monoclinic B2NAs(010) surface (#12), 6.6 Å thin film by DFT (PBE) => ionization energy 4.97 eV
monoclinic ordered BiSbSe0.5Te2.5 (#10), two-dimensional (2D) nanosheet, layer count 2 by DFT-LDA => ionization energy 4.96 eV